Simulation summary

| crystal | system | theory | remark | binding energy to a neighbouring Hf vacancy (positive if they attract) [eV] |
|---|---|---|---|---|
| substitutional Pd on the Hf site in amorphous Hf₄₁Si₁₁N₄₈ | mean across local environments, one per site | PBEsol on r2SCAN geometries | not checked against measurements; a learned potential made the glass; some hops don't start from their lowest state; only 1 site gave a value; sites were chosen for an easy hop of the host's atom | -1.20 |